DFT results

Q: What does HSE06 give for In<sub>2</sub>Se<sub>3</sub> in #8 (carriers: both)?
A: The smallest vertical energy difference, up to 5 eV, between the electron band and the next band near the conduction band edge in HSE06 is 0.13 eV, the HSE06 hole effective mass along the lightest direction is 0.51 m_e, the largest eigenvalue of the HSE06 hole effective mass tensor is 3.74 m_e, the assured hole DOS mass m<sub>dh</sub> calculated with the HSE06 hybrid functional is 2.56 m_e, the N<sub>v</sub>*K* for holes (HSE06) is 4.3 and the assured hole Fermi surface complexity factor (HSE06) is 4.0.

Q: What does HSE06 give for ordered Ga<sub>0.5</sub>Al<sub>0.5</sub>GeSi<sub>2</sub>Te in #166?
A: The smallest vertical energy difference, up to 5 eV, between the electron band and the next band near the conduction band edge in HSE06 is 0.07 eV.